Calculations on the (110) surface of B2 ScRu (9.1 Å slab) with GGA-PBEsol (remark: doubtful: it includes the strain energy of another functional's geometry) yield a surface energy of 2.20 J/m2.
With DFT-LDA, we obtain for the (112̄0) surface of MnNiTe₂ (#166) (3.8 Å slab) (remark: doubtful) a work function of 4.76 eV.
Calculations on Li3PS4 (I-42m) with CHGNet 0.3.0 (machine-learned potential) (remark: doubtful: it relaxed to a cell whose proportions differ from the given one's by over 8%) yield a volume of 19.9 Å³/atom.
Calculations on the (010) surface of CaZnF₄ (#65) (10.6 Å slab) with PBE0@PBE yield a theoretical band gap of 7.63 eV.